First-principles data

formula & symmetry & case & functional & calculated maximum gap around the Fermi energy [eV] & calculated occupied-unoccupied gap [eV] & cell spin magnetic moment [Bohr magnetons] & maximum atom-resolved spin moment [Bohr magnetons] \\
\hline
In2Si2O7 & C2/m & Fe substituting for Si, 1 in 8 & DD-RSH-CAM & 3.395 & 3.395 & 4 & 3.807 \\